Calculations on Bi2NbO5 [No. 3] with r2SCAN+rVV10 yield a net magnetic moment μ of 0.00 μ_B/atom.
With r2SCAN+rVV10, we obtain for NaSrAuHgAs2 [No. 156] a net magnetic moment μ of 0.00 μ_B/atom.
With r2SCAN meta-GGA, we obtain for Ba3NiTe4 [No. 187] a net magnetic moment μ of 0.00 μ_B/atom.
Calculations on MgTaO [No. 8] with r2SCAN meta-GGA yield a net magnetic moment μ of 0.00 μ_B/atom.
Calculations on ZrNbSi2 [No. 59] with r2SCAN meta-GGA yield a net magnetic moment μ of 0.00 μ_B/atom.
Calculations on GeSi [R-3m] with r2SCAN+rVV10 yield a net magnetic moment μ of 0.00 μ_B/atom.
With r2SCAN meta-GGA, we obtain for Ca4VO5 [R-3m] a net magnetic moment μ of 0.00 μ_B/atom.
With r2SCAN meta-GGA, we obtain for ScVN2 [No. 141] a net magnetic moment μ of 0.00 μ_B/atom.
With r2SCAN+rVV10, we obtain for Ga2RuO3(O2)2 [No. 12] a net magnetic moment μ of 0.00 μ_B/atom.
With r2SCAN meta-GGA, we obtain for Mn6RuSn [No. 83] a net magnetic moment μ of 0.00 μ_B/atom.
With r2SCAN+rVV10, we obtain for MgSeO3 [Pnma] a net magnetic moment μ of 0.00 μ_B/atom.
With HSE06 hybrid DFT, we obtain for La2AcMnPO3Se [P4/nmm] a net magnetic moment μ of 0.00 μ_B/atom.
With r2SCAN+U, we obtain for Fe3AsO6 [No. 148] a net magnetic moment μ of 0.00 μ_B/atom.
Calculations on BaMnSc2S5 [Pnma] with r2SCAN meta-GGA yield a net magnetic moment μ of 0.00 μ_B/atom.
With r2SCAN meta-GGA, we obtain for In2SiO5 [No. 14] a net magnetic moment μ of 0.00 μ_B/atom.
Calculations on TiIr2O6 [Pbcn] with r2SCAN meta-GGA yield a net magnetic moment μ of 0.00 μ_B/atom.
Calculations on Ti3NbAs5 [No. 160] with r2SCAN+rVV10 yield a net magnetic moment μ of 0.00 μ_B/atom.
Calculations on NiSbO(PO4) [No. 2] with r2SCAN+U+rVV10 (remark: the magnetic order is undecided) yield a net magnetic moment μ of 0.25 μ_B/atom.
With r2SCAN meta-GGA, we obtain for CsAgI2 [No. 36] a net magnetic moment μ of 0.00 μ_B/atom.
With r2SCAN meta-GGA, we obtain for Mg2MnRuN4 [P21/m] a net magnetic moment μ of 0.00 μ_B/atom.
With r2SCAN+rVV10, we obtain for Mo3Te5 [No. 8] (remark: the magnetic order is undecided) a net magnetic moment μ of 0.05 μ_B/atom.
With r2SCAN+U, we obtain for FeVO4 [No. 4] a net magnetic moment μ of 0.00 μ_B/atom.
Calculations on CrZrSe3F [No. 164] with r2SCAN+rVV10 yield a net magnetic moment μ of 0.00 μ_B/atom.
With r2SCAN meta-GGA, we obtain for TiMnH [No. 129] a net magnetic moment μ of 0.00 μ_B/atom.